We ran r2SCAN meta-GGA on Sc2GaSb (space group Cmcm) (-3.6% uniaxial strain along [001], other dimensions held) and found that its DOS near E_F (about ±0.2 eV) is 0.458 states/eV per atom, its strain-induced change in total energy is 12.11 meV per atom and its axial stress under uniaxial loading (tensile positive) is -4.631 GPa.

We ran HSE06 hybrid DFT on cubic Cu3 Si1 (space group Fm-3m, cubic) (on the lattice of Fe3Si) and found that its DOS near E_F (about ±0.2 eV) is 0.179 states/eV per atom, its average electron speed at the Fermi level is 13.58 10⁵ m/s, its modulus of rigidity (Hill average) is 35.54 GPa, its VRH Young's modulus is 98.99 GPa, its elastic tensor component C11 is 158.9 GPa and its elastic tensor component C12 is 151.0 GPa.

We ran DFT (PBEsol) on orthorhombic Co4 Mn1 Pt1 (space group Cmmm, orthorhombic) and found that its DOS near E_F (about ±0.2 eV) is 0.912 states/eV per atom, its DOS spin polarization near E_F is -20.96 % and its maximum spin magnetic moment on a single atom is 3.108 μB.

We ran HSE06 hybrid DFT on rhombohedral Ag3 Ga4 Pt1 (space group R3, rhombohedral) and found that its DOS near E_F (about ±0.2 eV) is 0.263 states/eV per atom.